{"compound": "Nb2Hf2N3", "space_group": "Imm2, orthorhombic", "method": "MACE-MPA-0 (machine-learned potential)", "G_Hill [GPa]": 112.6, "VRH Young's modulus [GPa]": 295.4, "Poisson's ratio (Hill)": 0.312, "polycrystalline longitudinal elastic wave velocity vl [km/s]": 6.132, "polycrystalline transverse sound velocity [km/s]": 3.205, "Debye temperature from elastic wave velocities [K]": 458.1}
{"compound": "AuRhO2", "space_group": "P63/mmc", "method": "DFT (r2SCAN)", "hole conductivity effective mass (directional harmonic mean) [m_e]": 4.181}
{"compound": "YMn2O6", "space_group": "P-31m", "method": "optB88-vdW", "density of electronic states g(E) within roughly 0.2 eV on either side of the Fermi level [states/eV per atom]": 0.556, "spin polarisation near the Fermi level [%]": 100, "largest atomic spin magnetic moment [μB]": 2.382}
{"compound": "InBa2O3Br", "space_group": "P4/nmm, tetragonal", "system": "+1% (001) biaxial strain", "method": "r2SCAN+D3(BJ)", "strain energy per atom [meV per atom]": 1.881, "average in-plane normal stress (+ tensile, − compressive) [GPa]": 1.500}
{"compound": "Al3PAs2", "space_group": "P3m1, trigonal", "method": "DFT (PBEsol)", "hole conductivity effective mass (directional harmonic mean) [m_e]": 0.272, "G_Hill [GPa]": 41.65, "VRH Young's modulus [GPa]": 105.8, "single-crystal elastic constant C11 [GPa]": 140.5, "single-crystal elastic constant C12 [GPa]": 49.41}
{"compound": "Sr2MoWO6", "space_group": "P-1", "method": "DFT (r2SCAN)", "volumetric mass density [g cm⁻³]": 7.263, "average distance from each atom to its closest neighbor [Å]": 2.132, "cell parameter a [Å]": 5.624, "unit cell dimension b [Å]": 5.624, "c-axis length [Å]": 5.625, "average nearest-neighbor distance around Mo (CN = 6) [Å]": 2.017}
{"compound": "Zn2Ti6C", "space_group": "P4/mmm, tetragonal", "method": "hybrid DFT (HSE06)", "volume per atom [Å3/atom]": 15}
{"compound": "Cd2Mg2CsP3", "space_group": "R-3m, rhombohedral", "method": "DFT-LDA", "ΔHf [eV atom⁻¹]": -0.5}
{"compound": "ordered Sn0.2Ge0.1Si0.7", "space_group": "Imm2, orthorhombic", "method": "DFT (PBEsol)", "calculated bandgap [eV]": 0.0}
{"compound": "In3Sc2La", "space_group": "P4/mmm, tetragonal", "system": "using the LaY2In3 cell parameters", "method": "DFT (r2SCAN)", "remark": "without LO-TO splitting", "maximum zone-center phonon frequency (no LO-TO splitting) [cm^-1]": 164}
{"compound": "AgPdSrBa", "space_group": "Amm2, orthorhombic", "system": "+1% (001) biaxial strain", "method": "hybrid DFT (HSE06)", "density of electronic states g(E) within roughly 0.2 eV on either side of the Fermi level [states/eV per atom]": 0.452, "average Fermi velocity [10⁵ m/s]": 5.476, "strain energy per atom [meV per atom]": 0.965, "average in-plane normal stress (+ tensile, − compressive) [GPa]": 0.471}
{"compound": "PtNi3Se6", "space_group": "R3", "method": "DFT (r2SCAN)", "ΔHf [eV atom⁻¹]": -0.3}
{"compound": "Al3NiIr2Ti3", "space_group": "P-62m, hexagonal", "method": "DFT (r2SCAN)", "lowest zone-center optical phonon frequency (negative if imaginary) [cm^-1]": 101.3}
{"compound": "Sn3PdCa2", "space_group": "Cm, monoclinic", "method": "AM05", "density of electronic states g(E) within roughly 0.2 eV on either side of the Fermi level [states/eV per atom]": 0.447}
{"compound": "Cu4Sb", "space_group": "I4/m", "method": "DFT-LDA", "ΔHf [eV atom⁻¹]": 0.1}
{"compound": "Al2NbW5", "space_group": "P-4m2, tetragonal", "method": "WC", "remark": "doubtful: it includes the strain energy of another functional's geometry", "ΔHf [eV atom⁻¹]": -0.1}